CsK2Sb in Fm-3m, Ra substituting for Cs, 1 in 8 by HSE06 (remark: doubtful) -> substitution energy E_sub 0.8 eV
CuAlSSe in Cc, #9, (010)-oriented surface, 3.8 Å thick layer by HISS -> computed band gap 4.1 eV
intermetallic Ti₃NbNi₄ in I4mm, #107 by PET-OMat-S (machine-learned potential) -> mean atomic volume 14 A^3/atom
Au5Sn in R32 by TASK -> electronic density of states near the Fermi level (within about 0.4 eV) 0.253 states/eV per atom
CdHg₂Zn₃Te₆ (cadmium mercury zinc telluride) in Cm, #8, Cd_{Hg}⁰ (site 2 of 2), relative to the pure elements, supercell of 36 atoms by HSE06 -> defect formation energy -0.6 eV
tribarium silicate in I4/mcm, #140, Rh_{Si}, 1/4 substitution by MACE-MPA-0 (machine-learned potential) -> substitution energy E_sub 8.8 eV
Ag2GaAl4 in R-3m, (11-20) surface, 7.5 Å film by LDA (remark: doubtful: it includes the strain energy of another functional's geometry) -> surface energy σ 1.0 J/m2
CrRu in Pm-3m by LDA -> electronic density of states near the Fermi level (within about 0.4 eV) 1.672 states/eV per atom, spin polarisation in the vicinity of the Fermi level 36.52 %, largest atomic spin magnetic moment 1.390 μ_B
Pb₆STe₅ in P3̄m1, #164, (101̄0)-oriented surface, 3.9 Å thick layer by r²SCAN -> computed Eg^dir 0.581 eV
intermetallic TiV₅Mn₄ in P4/mmm, #123 by r²SCAN -> unit cell dimension a 2.872 Å, cell length c 14.87 Å, ρ_calc 7.074 g/cm^3, average nearest-neighbor distance ⟨dNN⟩ 2.490 Å, smallest interatomic separation 2.452 Å
intermetallic Ir₅Al₆ in Immm, #71 by PBEsol -> electronic density of states near the Fermi level (within about 0.4 eV) 0.260 states/eV per atom, VRH shear modulus G 110.7 GPa, Young's modulus (Voigt–Reuss–Hill average) 282.9 GPa, νH 0.277, longitudinal sound velocity vl (polycrystalline) 5.487 km s⁻¹, transverse wave speed cT in a polycrystalline solid 3.045 km s⁻¹
MgRhSi₂ (magnesium rhodium silicide) in Cmcm, #63, (010)-oriented surface, 13.4 Å thick layer by r²SCAN -> electron work function 3.7 eV
CrMnSe4 in P2/m, sheet, 1 layer by optPBE-vdW -> electron work function 5.7 eV
Sn₃Ge₃Si₅C in Cm, #8 by PET-OMat-S (machine-learned potential) -> mean atomic volume 23 A^3/atom
MoCr4 in I4/m, neutral Cr vacancy, 25-atom cell, Mo-rich by PBEsol -> defect formation energy 2.8 eV
AuCuIn4 in P4/mmm by r²SCAN -> mean atomic volume 22 A^3/atom
CsLaIn₂I₆ (cesium lanthanum indium iodide) in R3, #146, Cd_{In} (site 1 of 2), 25% Cd doping by PBEsol (remark: doubtful: the moment doesn't fit the electron count, so bands are partly filled on this k-mesh) -> cell spin magnetic moment 0.777 μ_B, largest atomic spin magnetic moment 0.299 μ_B
intermetallic MnIr₅, (010)-oriented film, ≈11 Å thick, Ir → Co substitution at the outermost Ir sites by r²SCAN -> electronic density of states near the Fermi level (within about 0.2 eV) 0.700 states/eV per atom, spin polarisation in the vicinity of the Fermi level 0.30 %, largest atomic spin magnetic moment 3.483 μ_B
PbSnTeS in Pmmm, #47 by SevenNet-0 (machine-learned potential) -> VRH shear modulus G 15.93 GPa, Young's modulus (Voigt–Reuss–Hill average) 42.28 GPa, highest Γ-point phonon frequency of the simulation cell 92.18 cm^-1, νH 0.327, longitudinal sound velocity vl (polycrystalline) 3.053 km s⁻¹, transverse wave speed cT in a polycrystalline solid 1.549 km s⁻¹
intermetallic Ca₃ZnAl₃Sn₂ in P6̄2m, #189, (101̄0)-oriented surface, 12.6 Å thick layer by r²SCAN -> electronic density of states near the Fermi level (within about 0.2 eV) 0.358 states/eV per atom
BaCuCrS₃ (barium copper chromium sulfide) in P2₁/m, #11 by r²SCAN -> conduction-band effective mass 0.55 m_e
VTaCSi in P3̄m1, #164, O_{C} (next to 6 V), 1/8 substitution by rMS-RPBEl -> substitution energy E_sub -1.2 eV
YUO₄ (yttrium uranium oxide) in I4₁/amd, #141 by vdW-DF2 (remark: doubtful) -> electronic density of states near the Fermi level (within about 0.4 eV) 0.642 states/eV per atom, spin polarisation in the vicinity of the Fermi level 80.74 %
MgCdS₂ (magnesium cadmium sulfide) in P3m1, #156, Mgᵢ⁰, relative to the pure elements, supercell of 32 atoms by mBEEF -> defect formation energy 1.6 eV